When CaCuSnO4 (I4mm) is calculated with PBE+D3(BJ), the energy of formation is -1.5 eV per atom.